Crystal, Space group, System, Functional, "Longitudinal modulus, as AMSET was given it [GPa]"
Rb5AuI4, I4/mmm, "temperature: 300, bands: hse06, carriers: holes, doping: 19", strained cells' stresses (r2SCAN+rVV10), 20
Sr2CeO4, Pbam, -, strained cells' stresses (r2SCAN), 170
orthorhombic InS, Pnnm, -, strained cells' stresses (r2SCAN+rVV10), 63
Mg2HgTe3, Imm2, "temperature: 600, bands: hse06, carriers: holes, doping: 19", strained cells' stresses (r2SCAN+rVV10), 57
In4Se3, Pnnm, -, strained cells' stresses (r2SCAN+rVV10), 58
HgIn4P4S, I-4, "temperature: 900, bands: hse06, carriers: holes, doping: 19", strained cells' stresses (r2SCAN), 104
InGeTe3, P-31m, "temperature: 900, carriers: electrons, doping: 19", strained cells' stresses (r2SCAN+rVV10), 47
sulvanite-type Cu3VTe4, P-43m, -, strained cells' stresses (r2SCAN+rVV10), 65
ZrSiO3, R-3, -, strained cells' stresses (r2SCAN+U+rVV10), 187
CdGaSbS, R3m, -, strained cells' stresses (r2SCAN+rVV10), 92
anti-Ruddlesden–Popper Ca4Bi2O, -, -, strained cells' stresses (r2SCAN), 95
BeZnSi2As4, I-4, -, strained cells' stresses (r2SCAN), 153
Tl2HgSnSe4, I-42m, -, strained cells' stresses (r2SCAN+rVV10), 51
ZnSnF4, P-1, -, strained cells' stresses (r2SCAN+rVV10), 87
RbBiO2, C2/c, -, strained cells' stresses (r2SCAN+rVV10), 55
KLiZnO2, C2/m, -, strained cells' stresses (r2SCAN), 116
LiCuIn2Se4, I-4, -, strained cells' stresses (r2SCAN), 71
BiAsO4, I4_1/a, -, strained cells' stresses (r2SCAN), 201
sulvanite Cu3NbTe4, P-43m, -, strained cells' stresses (r2SCAN), 65
LaAgOTe, P4/nmm, -, strained cells' stresses (r2SCAN), 112
Cu2SiSe3, Cc, "temperature: 600, bands: hse06, carriers: holes, doping: 19", strained cells' stresses (r2SCAN+rVV10), 118
chalcopyrite ZnSiAs2, -, -, strained cells' stresses (r2SCAN), 142
AgZn2InSe4, I-42m, -, strained cells' stresses (r2SCAN), 85
La3Au3Sb4, I-43d, -, strained cells' stresses (r2SCAN+rVV10), 139
Ag2ZnSiTe3S, Cm, -, strained cells' stresses (r2SCAN), 72
ordered As2Te1.5Se1.5, R3m, -, strained cells' stresses (r2SCAN+D4), 62
Sr3ZnON2, P4/mmm, -, strained cells' stresses (r2SCAN), 137
spinel CdIn2O4, Fd-3m, -, strained cells' stresses (r2SCAN), 211
rock-salt MgSe, Fm-3m, -, strained cells' stresses (r2SCAN), 128
InGeO3, P-31m, -, strained cells' stresses (r2SCAN), 183
W2SbAs3O12, Pm, -, strained cells' stresses (r2SCAN), 118
ordered Mg0.25Zn0.75Se, I-42m, -, strained cells' stresses (r2SCAN+rVV10), 97